Computed values

Task: estimate the r2SCAN-D4/SMD//B3LYP-D4 result for the aqueous cleavage of the Si-N bond of Si(NHSiH₃)₂(NH₂)-NH₂ (a cluster model of silicon nitride) by the HO₂⁻ anion with its O-O bond intact (microsolvated by 3 extra waters, 1 mol/L etchant, associative route) (remark: this method missed its lab check).
Answer: Gibbs energy change ΔG for forming the prereaction complex from the separated reactants at 25 °C 13.9 kJ mol⁻¹, ΔG_TS1 relative to the sum of the isolated reactants (Si–O bond making, T = 25 °C) 33.7 kJ mol⁻¹, Gibbs free energy of the first intermediate (adduct) relative to the separated reactants at 25 °C 20.5 kJ mol⁻¹, relative Gibbs energy of TS2 (hydrogen transfer, 25 °C, separated reactants as zero) 25.5 kJ mol⁻¹, ΔG of the second intermediate vs. separated reactants (adduct, 25 °C) 3.9 kJ mol⁻¹ and Int3 adduct free energy vs. free reactants (25 °C) 8.5 kJ mol⁻¹

Task: estimate the PBEsol ΔSCF on r2SCAN+rVV10 geometries result for a C atom (bonded to 3 H and N; C-N 1.49 Å) of intact adsorbed HNMe2 on F-covered AlN(0001) (3 F per 4 topmost Al) (adsorbate coverage of 1.00 per nm²) (remark: not checked against measurements; the slab has an unscreened polarization field; a bond of the surface opens).
Answer: ΔE_B(C 1s) vs. C bonded to 3 H and N in gas-phase HNMe2 0.24 eV

Task: estimate the r2SCAN ΔSCF on r2SCAN+rVV10 geometries result for a C atom (in C6H18N3Sn; bonded to 3 H and N; one of 6 alike) of reacted Sn(NMe2)4 (split into C6H18N3Sn (on Ta) and C2H6N (on Ta)) on bare cubic TaN(100), distorted (coverage 0.65 per nm²) (remark: its lab check passed, but had no case like this; the thin slab distorts; the surface is metastable, as it has a lower form; the slab is probably too thin, so it may be 0.4 eV off; other products may be lower).
Answer: C 1s core-level binding energy (CLBE, Fermi-level reference, aligned to one measured peak) 286.24 eV

Task: estimate the r2SCAN meta-GGA result for an O atom (bonded to 1 In and 2 Ga; 2.92 Å from the defect) at an O vacancy holding one H (charge -1; as H on metal; the missing O was bonded to 1 In and 2 Ga; nearest metals Ga at 1.6 Å, In at 1.7 Å, Ga at 2.1 Å, Ga at 3.2 Å and Ga at 3.8 Å) in a-InGaO (In:Ga = 1:2) (remark: not checked against measurements; a learned potential made the glass; metals trap two of the electrons, and in HSE06 such forms are almost never as stable as charge +1; without the cell's charged background, about 0.2 eV higher per unit of positive charge; with the core hole its sign may differ).
Answer: ΔE_B(O 1s, initial state) with respect to the pristine-film O average -0.55 eV and defect-induced initial-state shift in the O 1s binding energy of the same atom -0.06 eV

Q: What does r2SCAN on HSE06 geometries give for Mn on Ga's site next to Si on Ga's site in wurtzite GaN (P63mc) (charge +1, spin 2, about Cs symmetry)?
A: The integrated spin density summed over all Ga sites is 0.11 electrons, the integrated spin density summed over all Mn sites is 3.74 electrons, the integrated spin density summed over all N sites is 0.14 electrons and the integrated spin density summed over all Si sites is 0.01 electrons.

Q: What does HSE06 ΔSCF on r2SCAN+rVV10 geometries give for a C atom (in CH3; bonded to 3 H, and to C of the surface) of reacted InMe3 (split into CH3In (on C and Si), CH3 (on Si) and CH3 (on C)) on unterminated 4H-SiC(112̄0) surface (adsorbate coverage of 0.93 per nm²) (remark: its lab check passed, but had no case like this; other products may be lower)?
A: The C 1s BE (vs. E_vac of the adsorbate-free surface, one-point calibration to experiment) is 289.95 eV and the ΔBE(C 1s) vs. the substrate peak is 2.06 eV.

Task: estimate the LAK on r2SCAN geometries result for an In atom (bonded to 5 O; 2.70 Å from the defect) at interstitial H (charge -1; as a hydroxyl; nearest metals Zn at 2.1 Å, Zn at 2.3 Å, Zn at 2.4 Å, In at 2.5 Å and In at 2.7 Å) in amorphous In-Ga-Zn oxide (In:Ga:Zn = 2:1:3) (remark: such values missed their lab check, which had only other elements; a learned potential made the glass; the structure isn't a minimum in HSE06; metals trap two of the electrons, and in HSE06 such forms are almost never as stable as charge +1; includes a lasting rearrangement of the glass).
Answer: ¹¹⁵In quadrupolar coupling constant C_Q 135 MHz

Task: estimate the HSE06//r2SCAN+rVV10 result for the reaction HBr(g) → HBr(surface, split or whole) on hexagonal La₂O₃(0001) with 3.3 HBr nm⁻² adsorbed on the initially clean surface (simulation cell with a 1.20 nm² cross-section parallel to the surface) (remark: not checked against measurements; a rebuilt layer, which a real surface needn't reach).
Answer: integral reaction energy at this coverage, averaged from zero coverage -2.30 eV and mean ΔE_rxn from 1.7 nm⁻² up to this coverage -2.56 eV